Computed values

trigonal NaLiH₆PtO₆ in P3 by HSE06+D3 => maximum phonon frequency at Γ (simulation cell) 3684 cm^-1, energy of mixing ΔE_mix (reference states: Li₂H₆PtO₆ and Na₂H₆PtO₆, both in space group P3̄) 12.34 meV atom⁻¹
monoclinic RbAsCl₂F₂ in C2 by r2SCAN => maximum phonon frequency at Γ (simulation cell) 667.8 cm^-1
triclinic Fe₄AsP₃Te₄ in P1 by r2SCAN => maximum phonon frequency at Γ (simulation cell) 412.2 cm^-1, energy of mixing ΔE_mix (reference states: FePTe and FeAsTe, both in space group P21/c) 5.520 meV atom⁻¹
orthorhombic Lu₃InGaN₅ in Imm2 by SevenNet-0+D3(BJ) (machine-learned potential) => maximum phonon frequency at Γ (simulation cell) 534.5 cm^-1
tetragonal Nb₃Al in P4/mmm by PET-OMat-S (machine-learned potential) => maximum phonon frequency at Γ (simulation cell) 291.5 cm^-1
tetragonal TbCo₂Si₂ in I4/mmm by PET-OMat-S (machine-learned potential) => maximum phonon frequency at Γ (simulation cell) 408.3 cm^-1
monoclinic Si₂Se₃O in C2 by r2SCAN => maximum phonon frequency at Γ (simulation cell) 1008 cm^-1
rhombohedral ordered Ba₀.₅Sr₀.₅ICl in R3m by vdW-DF3-opt1 => maximum phonon frequency at Γ (simulation cell) 150.6 cm^-1
monoclinic AgAsO₂ in P2₁/m by r2SCAN (remark: doubtful: it relaxed to a cell whose proportions differ from the given one's by over 8%) => maximum phonon frequency at Γ (simulation cell) 807.4 cm^-1
cubic Ni₃PtAl₈ in Pm3̄m by HISS (remark: doubtful) => maximum phonon frequency at Γ (simulation cell) 371.7 cm^-1
orthorhombic In₄NSb₃ in Pmm2 by HSE06 => maximum phonon frequency at Γ (simulation cell) 486.1 cm^-1
monoclinic YLuH₄S₄Cl₂ in Pm by PBEsol => maximum phonon frequency at Γ (simulation cell) 2542 cm^-1, energy of mixing ΔE_mix (reference states: LuH₂S₂Cl and YH₂S₂Cl, both in space group P21/m) 0.963 meV atom⁻¹